Computed values

[r2SCAN meta-GGA] amorphous InGaZnO4 of low density (5.53 g/cm³), Ga atom (bonded to 4 O; 3.79 Å from the defect) at interstitial H (charge -1; as H on metal; nearest metals Zn at 1.7 Å, In at 1.9 Å, Ga at 3.1 Å, Ga at 3.4 Å and Zn at 3.4 Å) (remark: not checked against measurements; a learned potential made the glass; usually not the lowest form at this charge; without the cell's charged background, about 0.2 eV higher per unit of positive charge; with the core hole its sign may differ): initial-state Ga 1s binding-energy shift (relative to its element's mean in the defect-free film) = -0.20 eV, initial-state Ga 1s binding-energy shift (relative to the same atom without the defect) = 0.01 eV
[r2SCAN meta-GGA] amorphous form of Ga₂O₃, Ga atom (bonded to 4 O; 3.59 Å from the defect) at an O vacancy holding two H (charge +2; as one H on metal and a hydroxyl; the missing O was bonded to 4 Ga; nearest metals Ga at 1.8 Å, Ga at 2.1 Å, Ga at 2.2 Å, Ga at 2.4 Å and Ga at 3.3 Å) (remark: not checked against measurements; a learned potential made the glass; without the cell's charged background, about 0.2 eV higher per unit of positive charge; with the core hole its sign may differ): initial-state Ga 1s binding-energy shift (relative to its element's mean in the defect-free film) = 0.18 eV, initial-state Ga 1s binding-energy shift (relative to the same atom without the defect) = -0.08 eV
[r2SCAN meta-GGA] amorphous 1:1:4 indium-gallium-zinc oxide, Ga atom (bonded to 4 O; 3.53 Å from the defect) at interstitial H (charge -1; as a hydroxyl; nearest metals Zn at 2.2 Å, Zn at 2.7 Å, In at 2.7 Å, Zn at 2.7 Å and Zn at 2.8 Å) (remark: not checked against measurements; a learned potential made the glass; it may ionize in a larger cell; metals trap two of the electrons, and in HSE06 such forms are almost never as stable as charge +1; without the cell's charged background, about 0.2 eV higher per unit of positive charge; with the core hole its sign may differ): initial-state Ga 1s binding-energy shift (relative to its element's mean in the defect-free film) = -0.16 eV, initial-state Ga 1s binding-energy shift (relative to the same atom without the defect) = -0.04 eV
[r2SCAN meta-GGA] amorphous In-Ga-Zn oxide (In:Ga:Zn = 2:3:1), Ga atom (with a share of the trapped electrons; neighbours O at 1.83, 1.88 and 1.94 Å; nearest metal Ga at 2.48 Å; 1.69 Å from the defect) at an O vacancy (charge 0; the missing O was bonded to 1 In and 2 Ga; nearest metals Ga at 1.4 Å, Ga at 1.7 Å, In at 2.3 Å, Ga at 3.5 Å and Zn at 3.6 Å) (remark: not checked against measurements; a learned potential made the glass; with the core hole its sign may differ): initial-state Ga 1s binding-energy shift (relative to its element's mean in the defect-free film) = 0.12 eV, initial-state Ga 1s binding-energy shift (relative to the same atom without the defect) = 0.24 eV
[r2SCAN meta-GGA] amorphous In-Ga-Zn oxide (In:Ga:Zn = 2:2:1), Ga atom (bonded to 4 O; 2.29 Å from the defect) at interstitial H (charge -1; as a hydroxyl; nearest metals Ga at 2.3 Å, In at 2.6 Å, In at 2.7 Å, Ga at 2.7 Å and In at 2.9 Å) (remark: not checked against measurements; a learned potential made the glass; the structure isn't a minimum in HSE06; metals trap two of the electrons, and in HSE06 such forms are almost never as stable as charge +1; without the cell's charged background, about 0.2 eV higher per unit of positive charge; with the core hole its sign may differ): initial-state Ga 1s binding-energy shift (relative to its element's mean in the defect-free film) = 0.18 eV, initial-state Ga 1s binding-energy shift (relative to the same atom without the defect) = 0.14 eV
[r2SCAN meta-GGA] amorphous In-Ga mixed oxide with a molar In-to-Ga ratio of 1:1, Ga atom (neighbours O at 1.86, 1.93, 1.93, 1.94 and 2.01 Å; nearest metal In at 2.98 Å), defect-free, melt-quenched sample 2 (remark: not checked against measurements; a learned potential made the glass): initial-state Ga 1s binding-energy shift (relative to its element's mean in the defect-free film) = -0.35 eV
[r2SCAN meta-GGA] amorphous 1:2:1 indium-gallium-zinc oxide, Ga atom (neighbours O at 1.82, 1.85, 1.88 and 1.91 Å; nearest metal Ga at 2.74 Å), defect-free, melt-quenched sample 1 (remark: not checked against measurements; a learned potential made the glass): initial-state Ga 1s binding-energy shift (relative to its element's mean in the defect-free film) = 0.09 eV
[r2SCAN meta-GGA] amorphous Ga-Zn mixed oxide with a molar Ga-to-Zn ratio of 1:1, Ga atom (bonded to 4 O; 3.71 Å from the defect) at an O vacancy holding two H (charge +2; as one H on metal and a hydroxyl; the missing O was bonded to 2 Ga and 2 Zn; nearest metals Ga at 1.8 Å, Zn at 2.6 Å, Zn at 2.9 Å, Ga at 3.0 Å and Zn at 3.1 Å) (remark: not checked against measurements; a learned potential made the glass; without the cell's charged background, about 0.2 eV higher per unit of positive charge; with the core hole its sign may differ): initial-state Ga 1s binding-energy shift (relative to its element's mean in the defect-free film) = 0.30 eV, initial-state Ga 1s binding-energy shift (relative to the same atom without the defect) = -0.09 eV
[r2SCAN meta-GGA] amorphous Ga-Zn mixed oxide with a molar Ga-to-Zn ratio of 5:1, Ga atom (with a share of the trapped electrons; neighbours O at 1.84, 1.95 and 1.95 Å; nearest metal Ga at 2.41 Å; 2.42 Å from the defect) at interstitial H (charge -1; as a hydroxyl; nearest metals Ga at 2.3 Å, Ga at 2.4 Å, Ga at 2.4 Å, Ga at 2.9 Å and Ga at 3.0 Å) (remark: not checked against measurements; a learned potential made the glass; metals trap two of the electrons, and in HSE06 such forms are almost never as stable as charge +1; without the cell's charged background, about 0.2 eV higher per unit of positive charge; with the core hole its sign may differ): initial-state Ga 1s binding-energy shift (relative to its element's mean in the defect-free film) = -0.45 eV, initial-state Ga 1s binding-energy shift (relative to the same atom without the defect) = 0.15 eV
[r2SCAN meta-GGA] amorphous In-Ga-Zn oxide (In:Ga:Zn = 2:1:1), Ga atom (bonded to 4 O; 3.66 Å from the defect) at an O vacancy holding one H (charge +1; as H on metal; the missing O was bonded to 1 In, 1 Ga and 1 Zn; nearest metals Zn at 1.7 Å, In at 2.1 Å, Ga at 2.5 Å, Ga at 3.0 Å and Zn at 3.6 Å) (remark: not checked against measurements; a learned potential made the glass; includes a lasting rearrangement of the glass; without the cell's charged background, about 0.2 eV higher per unit of positive charge; with the core hole its sign may differ): initial-state Ga 1s binding-energy shift (relative to its element's mean in the defect-free film) = 0.38 eV, initial-state Ga 1s binding-energy shift (relative to the same atom without the defect) = 0.16 eV
[r2SCAN meta-GGA] amorphous In-Ga oxide (In:Ga = 1:2), Ga atom (bonded to 5 O; 2.41 Å from the defect) at interstitial H (charge +1; as a hydroxyl; nearest metals Ga at 2.4 Å, Ga at 2.5 Å, In at 2.6 Å, In at 2.9 Å and In at 3.1 Å) (remark: not checked against measurements; a learned potential made the glass; without the cell's charged background, about 0.2 eV higher per unit of positive charge; with the core hole its sign may differ): initial-state Ga 1s binding-energy shift (relative to its element's mean in the defect-free film) = 0.22 eV, initial-state Ga 1s binding-energy shift (relative to the same atom without the defect) = 0.03 eV
[r2SCAN meta-GGA] amorphous 4:2:3 indium-gallium-zinc oxide, Ga atom (bonded to 4 O; 3.32 Å from the defect) at an O vacancy (charge 0; the missing O was bonded to 3 In and 1 Zn; nearest metals In at 1.9 Å, In at 2.2 Å, Zn at 2.3 Å, In at 2.3 Å and Zn at 3.2 Å) (remark: not checked against measurements; a learned potential made the glass; it may ionize in a larger cell; with the core hole its sign may differ): initial-state Ga 1s binding-energy shift (relative to its element's mean in the defect-free film) = -0.01 eV, initial-state Ga 1s binding-energy shift (relative to the same atom without the defect) = -0.01 eV
[r2SCAN meta-GGA] amorphous In-Ga mixed oxide with a molar In-to-Ga ratio of 1:5, Ga atom (bonded to 5 O; 3.99 Å from the defect) at an O vacancy holding one H (charge +1; as H on metal; the missing O was bonded to 3 Ga; nearest metals Ga at 2.0 Å, Ga at 2.2 Å, Ga at 2.7 Å, Ga at 3.0 Å and Ga at 3.3 Å) (remark: not checked against measurements; a learned potential made the glass; includes a lasting rearrangement of the glass; without the cell's charged background, about 0.2 eV higher per unit of positive charge; with the core hole its sign may differ): initial-state Ga 1s binding-energy shift (relative to its element's mean in the defect-free film) = 0.09 eV, initial-state Ga 1s binding-energy shift (relative to the same atom without the defect) = 0.23 eV
[r2SCAN meta-GGA] amorphous In-Ga-Zn oxide (In:Ga:Zn = 2:1:2), Ga atom (bonded to 5 O; 2.52 Å from the defect) at interstitial H (charge +1; as a hydroxyl; nearest metals Zn at 2.4 Å, In at 2.5 Å, Ga at 2.5 Å, Ga at 2.5 Å and Zn at 2.6 Å) (remark: not checked against measurements; a learned potential made the glass; without the cell's charged background, about 0.2 eV higher per unit of positive charge; with the core hole its sign may differ): initial-state Ga 1s binding-energy shift (relative to its element's mean in the defect-free film) = 0.00 eV, initial-state Ga 1s binding-energy shift (relative to the same atom without the defect) = 0.07 eV
[r2SCAN meta-GGA] amorphous In-Ga-Zn oxide (In:Ga:Zn = 2:1:3), Ga atom (bonded to 5 O; 2.48 Å from the defect) at interstitial H (charge +1; as a hydroxyl; nearest metals Zn at 2.3 Å, Zn at 2.4 Å, Ga at 2.5 Å, In at 2.9 Å and In at 2.9 Å) (remark: not checked against measurements; a learned potential made the glass; without the cell's charged background, about 0.2 eV higher per unit of positive charge; with the core hole its sign may differ): initial-state Ga 1s binding-energy shift (relative to its element's mean in the defect-free film) = -0.11 eV, initial-state Ga 1s binding-energy shift (relative to the same atom without the defect) = -0.15 eV
[r2SCAN meta-GGA] amorphous In-Ga-Zn oxide (In:Ga:Zn = 5:1:3), Ga atom (neighbours O at 1.90, 1.92, 1.96 and 1.99 Å; H at 1.74 Å; nearest metal In at 3.07 Å; 1.74 Å from the defect) at an O vacancy holding one H (charge +1; as H on metal; the missing O was bonded to 3 In and 1 Ga; nearest metals Ga at 1.8 Å, In at 2.2 Å, In at 2.3 Å, In at 2.3 Å and In at 3.4 Å) (remark: not checked against measurements; a learned potential made the glass; without the cell's charged background, about 0.2 eV higher per unit of positive charge; with the core hole its sign may differ): initial-state Ga 1s binding-energy shift (relative to its element's mean in the defect-free film) = 0.42 eV, initial-state Ga 1s binding-energy shift (relative to the same atom without the defect) = 0.36 eV
[r2SCAN meta-GGA] amorphous In-Ga-Zn oxide (In:Ga:Zn = 3:1:2), Ga atom (neighbours O at 1.81, 1.87, 1.87 and 1.91 Å; nearest metal Zn at 2.99 Å), defect-free, quenched sample 7 (remark: not checked against measurements; a learned potential made the glass): initial-state Ga 1s binding-energy shift (relative to its element's mean in the defect-free film) = 0.31 eV
[r2SCAN meta-GGA] amorphous In-Ga-Zn oxide (In:Ga:Zn = 1:3:2), Ga atom (neighbours O at 1.84, 1.89, 2.03 and 2.13 Å; H at 1.62 Å; nearest metal Zn at 2.83 Å; 1.62 Å from the defect) at an O vacancy holding one H (charge +1; as H on metal; the missing O was bonded to 3 Ga and 1 Zn; nearest metals Ga at 1.8 Å, Ga at 2.2 Å, Ga at 2.3 Å, Zn at 2.3 Å and Ga at 2.9 Å) (remark: not checked against measurements; a learned potential made the glass; without the cell's charged background, about 0.2 eV higher per unit of positive charge; with the core hole its sign may differ): initial-state Ga 1s binding-energy shift (relative to its element's mean in the defect-free film) = 0.39 eV, initial-state Ga 1s binding-energy shift (relative to the same atom without the defect) = 0.32 eV
[r2SCAN meta-GGA] amorphous Ga-Zn oxide (Ga:Zn = 2:1), Ga atom (bonded to 4 O; 3.14 Å from the defect) at an O vacancy (charge +2; the missing O was bonded to 3 Ga; nearest metals Ga at 2.0 Å, Ga at 2.2 Å, Ga at 2.4 Å, Zn at 3.1 Å and Ga at 3.1 Å) (remark: not checked against measurements; a learned potential made the glass; without the cell's charged background, about 0.2 eV higher per unit of positive charge; with the core hole its sign may differ): initial-state Ga 1s binding-energy shift (relative to its element's mean in the defect-free film) = 0.41 eV, initial-state Ga 1s binding-energy shift (relative to the same atom without the defect) = 0.66 eV
[r2SCAN meta-GGA] amorphous 1:3:6 indium-gallium-zinc oxide, Ga atom (bonded to 4 O; 3.18 Å from the defect) at an O vacancy (charge 0; the missing O was bonded to 1 In, 2 Ga and 1 Zn; nearest metals Ga at 1.6 Å, Ga at 1.7 Å, Zn at 1.8 Å, In at 2.8 Å and Ga at 3.2 Å) (remark: not checked against measurements; a learned potential made the glass; with the core hole its sign may differ): initial-state Ga 1s binding-energy shift (relative to its element's mean in the defect-free film) = 0.21 eV, initial-state Ga 1s binding-energy shift (relative to the same atom without the defect) = 0.00 eV
[r2SCAN meta-GGA] amorphous In-Ga mixed oxide with a molar In-to-Ga ratio of 2:1, Ga atom (bonded to 5 O; 3.32 Å from the defect) at an O vacancy (charge +2; the missing O was bonded to 3 In and 1 Ga; nearest metals Ga at 2.1 Å, In at 2.2 Å, In at 2.6 Å, In at 2.6 Å and Ga at 3.3 Å) (remark: not checked against measurements; a learned potential made the glass; without the cell's charged background, about 0.2 eV higher per unit of positive charge; with the core hole its sign may differ): initial-state Ga 1s binding-energy shift (relative to its element's mean in the defect-free film) = 0.04 eV, initial-state Ga 1s binding-energy shift (relative to the same atom without the defect) = 0.09 eV